DFT results

Compound  System  Method  Remark  Result
reaction Ru(cymene)(tmm)* → Ru(CH2C(CH)CH2)(cymene)* + H* on Ru(0001) precovered with 10.1 H per nm²  1.59 nm² cell, cymene: p-cymene, tmm: trimethylenemethane  optB88-vdW//rev-vdW-DF2  the same calculation in rev-vdW-DF2 missed its lab check on clean surfaces' barriers; the search may have missed a lower arrangement of the layer  transition-state energy relative to the adsorbed reactant 0.32 eV
reaction Mo(PhEt)2* → Mo(PhEt)* + PhEt* on Mo(110) precovered with 0.6 PhEt per nm²  1.75 nm² cell, PhEt: ethylbenzene  optB88-vdW//rev-vdW-DF2  the same calculation in rev-vdW-DF2 missed its lab check on clean surfaces' barriers; the path may rise further; only an estimate, as no saddle converged  transition-state energy relative to the adsorbed reactant 1.01 eV
elementary step C2H2* → CHC* + H* on D0₂₃-type ZrAl3(110) with Al termination  -  r2SCAN+rVV10//rev-vdW-DF2  the same calculation in rev-vdW-DF2 missed its lab check  transition-state energy relative to the adsorbed reactant 1.89 eV; apparent activation energy relative to the gas-phase reactant -0.89 eV
SiHCl3(ads) → SiHCl2(ads) + Cl(ads) on Si-terminated tetragonal MoSi2(112), N(CH3)2-precovered at 4.0 nm⁻²  lateral cell area: 1.24 nm²  rev-vdW-DF2  this method missed its lab check on clean surfaces' barriers; the barrier may be too low, as DFT didn't follow the whole path  transition-state energy relative to the adsorbed reactant 1.07 eV; reverse activation energy relative to the separately adsorbed products 1.49 eV; apparent activation energy relative to the gas-phase reactant 0.76 eV
reaction AlH(Me-amd)* → Al(Me-amd)* + H* on Al/Cu-terminated θ-CuAl2(101)  Me-amd: N,N'-dimethylacetamidinate  r2SCAN+rVV10//rev-vdW-DF2  the same calculation in rev-vdW-DF2 missed its lab check  transition-state energy relative to the adsorbed reactant 0.07 eV
dissociation of adsorbed SiH3N(CH3)2 into adsorbed SiH2N(CH3)2 and H on the Si-terminated C54-TiSi2(111) surface precovered with 4.4 CH3CH(CH3)O/nm²  lateral cell area: 1.36 nm²  RPBE//rev-vdW-DF2  the surface itself rearranges; the layer rearranges into a lower form than its reference; an adsorbed state may be short-lived; it may split as it lands; the layer has a lower arrangement that the search missed; counts from the reactant's rearranged layer; the top may be too high, as its layer is in a higher form than the reactant's; the search may have missed a lower arrangement of the layer; the reactant is unbound in this method, so this means little  transition-state energy relative to the adsorbed reactant 3.00 eV
Al(C2H5)2(Cp)* ⟶ Al(C2H5)(Cp)* + C2H5* on Al/Ru-terminated RuAl (110)  -  r2SCAN+rVV10//rev-vdW-DF2  the same calculation in rev-vdW-DF2 missed its lab check; an adsorbate's ring lies on the surface, and has nearly left its metal; the slab's lower magnetic state isn't used  transition-state energy relative to the adsorbed reactant 0.17 eV
the reaction cyclo[C(CH3)(SiH)CHCHCHCH]* → cyclo[C(CH3)(Si)CHCHCHCH]* + H* on Si-terminated HfSi(210) (axes b < c < a)  -  r2SCAN+rVV10//rev-vdW-DF2  the same calculation in rev-vdW-DF2 missed its lab check  transition-state energy relative to the adsorbed reactant 0.66 eV
reaction Al(acac)Cl2* → Al(acac)Cl* + Cl* on Al-terminated NiAl(100)  acac: acetylacetonate  optB88-vdW//rev-vdW-DF2  the same calculation in rev-vdW-DF2 missed its lab check; an adsorbate has partly split  transition-state energy relative to the adsorbed reactant 0.07 eV
CH3C(CH3)N* → CH3C(CH2)N* + H* on Al/Cu-terminated η2-CuAl(001) (axes b < c < a)  -  rev-vdW-DF2  this method missed its lab check  transition-state energy relative to the adsorbed reactant 1.10 eV
reaction Rh(EtCp)(chd)* → Rh(EtCp)* + chd* on Rh(211) precovered with 1.1 (EtCp) per nm²  1.78 nm² cell, chd: 1,3-cyclohexadiene  rev-vdW-DF2  this method missed its lab check on clean surfaces' barriers; an adsorbate's ring lies on the surface, and has nearly left its metal; DFT didn't follow the whole path  transition-state energy relative to the adsorbed reactant 0.26 eV
SiI3OC(CH3)(CHC(CH3)(O))* → SiI2OC(CH3)(CHC(CH3)(O))* + I* on Co/Si-terminated CoSi2(110)  -  r2SCAN+rVV10//rev-vdW-DF2  the same calculation in rev-vdW-DF2 missed its lab check; a lower, chelated state may have been missed; the saddle has no imaginary mode on a rigid slab  transition-state energy relative to the adsorbed reactant 0.42 eV